At the r²SCAN level, Pd3Ni4Pt4Si5 (Pm, monoclinic) (strained +2.25% in shear between [010] and [001]) shows a D(E) averaged from about 0.4 eV below to about 0.4 eV above EF of 0.456 states/eV per atom.

According to LDA, ordered Si0.5Ge0.5 (P63/mmc, hexagonal) has a ΔHf of 0.3 eV atom⁻¹.

At the PBE+D3 level, MgZnO2 (P3m1) (+1.6% uniaxial strain along [0001]) shows an average electron effective mass of 0.26 m_0.

At the GGA-PBEsol level, Ge3C (P3m1, trigonal) (ε_biax = +2.4% in the (10-10) plane, all other strains zero) shows a D(E) averaged from about 0.2 eV below to about 0.2 eV above EF of 0.158 states/eV per atom, a strain energy of 13.85 meV/atom and a mean biaxial stress (tension positive) of 5.237 GPa.

According to GGA-PBE, PtHfSi (F-43m, cubic) has a hole conductivity effective mass (directional harmonic mean) of 0.423 m_0.

At the MACE-MPA-0 (machine-learned potential) level, TaCrO2S2 (Cmmm, orthorhombic) shows an average volume per atom of 15 Å3/atom.

According to GGA-PBE, Zn5Ca2O7 (R3m, rhombohedral) has an average electron effective mass of 0.23 m_0.

According to GGA-PBEsol, GeWO5 (Amm2, orthorhombic) has an average volume per atom of 12 Å3/atom.